Calculated properties

Task: estimate the rev-vdW-DF2 result for the band of the Si-Cl stretch of Cl bonded to Si (mixed with the skeletal bend at Si bonded to two C, Cl and O; one mode per cell) at the reacting site after the step O-H* + SiMe3Cl → O-SiMe2Cl* + CH4 on α-cristobalite SiO2(101) with 4.9 single silanols per nm² (1.6 nm² cell) (remark: not checked against measurements; the product may have lower forms).
Answer: IR intensity per cell from the dynamic dipole normal to the surface 0.0 km/mol